Calculated properties

Q: What does DFT (LDA) give for Ca2AlO4 (space group I4/mmm, tetragonal)?
A: The electronic density of states near the Fermi level (within about 0.4 eV) is 0.721 states/eV per atom.